First-principles data

Q³ α-cristobalite SiO₂(101) surface (4.9 SiOH nm⁻²), band of the scissor of CH2 bonded to C and O (2 modes per cell) at the reacting site after the step O-HfCl3* + glycol → O-HfCl2(OCH2CH2OH)* + HCl (earlier: HfCl4 binds at O-H and loses Cl as HCl), in-plane cell area of 1.6 nm²
functional: PBEsol
remark: such values missed their lab check in r2SCAN+rVV10; another conformer than in r2SCAN+rVV10; the product may have lower forms
intensity-weighted harmonic frequency ΣI_iω_i/ΣI_i: 1421 1/cm